Computed values

Calculations on Sr2GeSe3 (C2/c) with r2SCAN+rVV10 yield a crystallographic density Dx of 4.73 g/cm3.
Calculations on Ba4YNb3O12 (Im-3m, cubic) with DFT (r2SCAN) yield a crystallographic density Dx of 6.35 g/cm3.
Calculations on AgBSe2 (I-42d) with DFT (r2SCAN) yield a crystallographic density Dx of 6.01 g/cm3.
Calculations on Ba2CuUO6 (I4/m) with DFT (r2SCAN) yield a crystallographic density Dx of 7.51 g/cm3.